compound, space group, method, formation energy [eV per atom]
SnRhS, P21/c, r2SCAN, -0.61
C8H8CaO8, P-1, r²SCAN+rVV10, -0.97
KCrF3 (potassium chromium trifluoride), C2/m, r²SCAN+U, -2.87
YBiB2O6, R-3, r2SCAN, -2.66
NbCrCaSrO6, Pc, r²SCAN+U, -3.12
In2CaSe4, Cccm, r²SCAN+rVV10, -1.12
SrYbSi4N7, P63mc, r2SCAN, -1.41
La2O2(O2), C2/m, r2SCAN, -3.10
Sr2CoSe3O9, P-1, r²SCAN+U, -1.81
MoGaO3, C2/c, r²SCAN+U, -1.97
YbTaO4, P2/c, r2SCAN, -3.36
simple cubic barium bismuthate, -, r2SCAN, -1.97